Computed values

Calculations on a complex of a Zr dopant on an Al site and an O dopant on a N site in wurtzite aluminium nitride (space group P6_3mc, No. 186) (charge -1, spin 1/2, about Cs symmetry, nucleus: Al with 4 N at 1.88 to 1.90 Å, 5.32 Å from the atom with the most spin, mean of 2 alike) with r²SCAN on HSE06 geometries (remark: the isotropic part lacks core polarization) yield an isotropic ²⁷Al hyperfine coupling a of 16.9 MHz and an axial ²⁷Al hyperfine coupling b (A∥ = a + 2b) of 1.01 MHz.
With HSE06 ΔSCF on r²SCAN+rVV10 geometries, we obtain for a C atom (bonded to 2 H, C and Zn) of intact adsorbed ZnEt2 on hydroxylated (0001) slab of wurtzite ZnO (bridging OH: 5.6 nm⁻²) (coverage 0.92 per nm²) (remark: not checked against measurements; the slab has an unscreened polarization field; at best metastable, as a reacted form is lower; a bond of the surface opens) a core-level C 1s binding-energy shift (relative to C bonded to 2 H, C and Zn in gaseous ZnEt2) of -2.23 eV.
Calculations on the band of the symmetric N-C stretch of CH3 bonded to N (mixed with the rock of CH3 bonded to N; Si-N stretch of N bonded to two C and Si; one mode per cell) at the reacting site after the step SiMe3(NMe2) → SiMe3* + NMe2* on siloxane-terminated α-quartz SiO2(0001) (1.4 nm² cell) with r²SCAN+rVV10 (remark: such values missed their lab check in r2SCAN+rVV10; the product may have lower forms) yield a harmonic wavenumber of 1020 cm-1 and a harmonic wavenumber with D in place of H of 853 cm-1.
Calculations on a complex of interstitial H and a Cl dopant on an O site in monoclinic zirconium oxide (charge -1, at a 3-fold site of O, C1 symmetry, local vibrational mode: the highest of 3) with PBEsol at r²SCAN's lattice yield a harmonic wavenumber (72-site cell, one k-point) of 1487 cm-1.
With transition-state theory with Eckart tunneling on r²SCAN-D4//ωB97X-D3(BJ), we obtain for the gas-phase reaction Hf(CH3O)(MeCp)2(CH3) + cyclo[CH2SiH2CH2SiH2] → Hf(CH2SiH2CH2SiH2(cyclo[CHCHCHCHC(CH3)]))(CH3O)(MeCp)(CH3) (second reactant: a molecular model of a carbosilane ring of two Si; surface modeled: a low-k organosilicate) (remark: not checked against measurements; another of the model's groups binds in the highest saddle, which may lie too low) a log10 of the rate constant in cm³ molecule⁻¹ s⁻¹ (100 °C, high-pressure limit) of -43.6, a log10 of the rate constant in cm³ molecule⁻¹ s⁻¹ (200 °C, high-pressure limit) of -37.7, a log10 of the rate constant in cm³ molecule⁻¹ s⁻¹ (300 °C, high-pressure limit) of -33.9 and a log10 of the rate constant in cm³ molecule⁻¹ s⁻¹ (400 °C, high-pressure limit) of -31.2.
Calculations on gaseous MoH(HCOO)(CO)3 with ωB97X-V yield a dipole moment of 2.15 D.
Calculations on vacancy-assisted diffusion of substitutional In on Be sites in wurtzite beryllium monoxide (space group P6_3mc, No. 186) (path: the lowest for long-range travel within one plane, charge -1) with DFT (r2SCAN) (remark: a rival form or path lies close; not checked against measurements) yield a migration barrier at a hydrostatic volume change of -1.5% of 2.225 eV, a migration barrier at a hydrostatic volume change of +1.5% of 2.101 eV, a migration barrier at -2% biaxial strain in the (001) plane of 2.329 eV, a migration barrier at +2% biaxial strain in the (001) plane of 1.918 eV, a migration barrier at -1% strain under uniaxial stress along [100] in the most favourable orientation of 2.294 eV and a migration barrier at +1% strain under uniaxial stress along [100] in the most favourable orientation of 2.145 eV.
Calculations on an O atom (bonded to 2 In and 1 Ga; 2.97 Å from the defect) at an O vacancy holding one H (charge -1; as H on metal; the missing O was bonded to 1 In and 2 Ga; nearest metals Ga at 1.7 Å, Ga at 1.8 Å, In at 2.4 Å, Zn at 2.8 Å and Zn at 3.2 Å) in am-InGaZnO4 with HSE06 on r²SCAN geometries (remark: such values missed their lab check; a learned potential made the glass; metals trap two of the electrons, and in HSE06 such forms are almost never as stable as charge +1) yield a quadrupole coupling C_Q of ¹⁷O of 4.63 MHz.